Calculated properties

Formula	Symmetry	Case	measured	Theory	Remark	Computed band gap [eV]
AgAuF₄ (silver tetrafluoroaurate)	Pmmm	1:1 superlattice	-	HSE06+D3(BJ)	-	0.00
Ga₃Al₃Rh₄Ir₂	Pmmm	2:2 superlattice	-	r²SCAN+SOC	-	0.00
Al₄Y₆CdMg	P4/mmm	2:2 superlattice	-	hybrid DFT (HSE06)	-	0.00
Ba4ZnCd	P4/nmm	2 + 2 superlattice	-	hybrid DFT (HSE06)	-	0.00
Al₂Pd₂LaAg	P3̄m1	-	-	hybrid DFT (HSE06)	-	0.00
ordered ZnTe₀.₅Se₀.₅	I4̄2d	-	ZnTe0.5Se0.5 (alloy, F-43m): band gap 2.12 eV	GW (G0W0@HSE06)	-	2.61
PbAt₂	-	2D form, bilayer, 0° twist, At atop Pb	-	r²SCAN+rVV10	-	2.19
Sn₂ZrHfS₈	P2/m	1:1 superlattice	-	r²SCAN+rVV10	-	0.36
BaSrC4	C2/m	2 + 2 superlattice	-	hybrid DFT (HSE06)	-	3.47
RhAuO₂	R3̄m	-	-	r²SCAN-L	-	0.57
SnAg₂Cu₂Sc	P4̄m2	2:2 superlattice	-	rMS-RPBEl	-	0.00
ordered Cd₀.₅Hg₀.₅Te	P4/mmm	1:1 superlattice	-	HSE12s	-	0.00
La2Au2AlInGa4	Pmm2	2 + 2 superlattice	-	DFT (r2SCAN)	-	0.00
L21 AlCo₂Mn	-	-	-	DFT-PBEsol	-	0.00
SnInAu₂	P6̄m2	1:1 superlattice	-	hybrid DFT (HSE06)	-	0.00
Ag₂B	P6₃/mmc	-	-	HISS	-	0.00
LaWN2	P4/mmm	-	-	DFT-PBEsol	-	0.00
Zr2SnPt	Amm2	1 + 1 superlattice	-	hybrid DFT (HSE06)	-	0.00
BiK₂RbCs₃As	P3m1	2:2 superlattice	-	HSE12s	-	0.40
Fe6Sc2N	P4/mmm	-	-	DFT-PBEsol	-	0.00
InBAl₄P₂Sb₄	Pmm2	1:1 superlattice	-	DFT-PBEsol	-	0.00
Zr₂Cu₂AgNaS₆	Amm2	1:1 superlattice	-	hybrid DFT (HSE06)	-	1.43
inverse perovskite SnSr₃O	-	-	-	DFT (r2SCAN)	doubtful: the gap is so narrow that the bands may be crossed or inverted	0.04
Ga₂HgAgO₄	P6̄m2	-	-	DFT-PBEsol	-	0.00